- VSnS3Te (P3m1), neutral S-on-Te antisite, 24-atom cell: r2SCAN+D3(BJ) mean outward shift of the defect site's first shell of neighbours -0.149 Å, largest shift of a host atom 0.219 Å